First-principles data

compound, system, functional, remark, contribution of the gas-phase electronic energy to Δ‡G at T = 25 °C [kJ mol⁻¹], "solvation part of ΔG_act (continuum model, T = 25 °C) [kJ mol⁻¹]", zero-point correction to the Gibbs free energy barrier at 25 °C [kJ mol⁻¹], thermal enthalpy contribution to the Gibbs free energy of activation at 25 °C [kJ mol⁻¹], entropic barrier −TΔS‡ at 25 °C [kJ mol⁻¹]
the aqueous cleavage of the Si-O bond of Si(OH)3-OSi(OSiH3)3 (a cluster model of SiO2) by HF2⁻, "3 further explicit waters, etchant at 1 mol/L, associative path", ωB97M-V/SMD//B3LYP-D4, this method missed its lab check, -138.5, 96.6, 21.0, -8.4, 77.1
the aqueous cleavage of the Si-Si bond of SiH(OH)-SiH2 in the ring SiH(OH)(SiH2)5 (a cluster model of amorphous silicon) by HF, "3 further explicit waters, etchant at 1 mol/L, associative path", ωB97M-V/SMD//B3LYP-D4, this method missed its lab check, 79.0, -56.0, 4.9, 1.3, 47.5